1. PbCd3SnTe5 (Cm): PET-OMat-S (machine-learned potential) (remark: doubtful: the cell and its end members may not have kept one structure) mixing energy relative to PbSn4Te5 and PbCd4Te5 in the I4/m structure -1.465 meV/atom
2. ScSiSe3 (R-3), isolated sheet, 1 layer thick: r2SCAN+D3(BJ) average nearest-neighbor distance ⟨d_NN⟩ 2.367 Å, vertical distance between the top and bottom atoms 3.435 Å, a 6.485 Å
3. Ta6C5N (Amm2): vdW-DF-C09 mean density of states in a window of roughly ±0.4 eV centred on E_F 0.486 states/eV per atom
4. Hf6C3N2O (P-1): HSEsol mean density of states in a window of roughly ±0.4 eV centred on E_F 0.190 states/eV per atom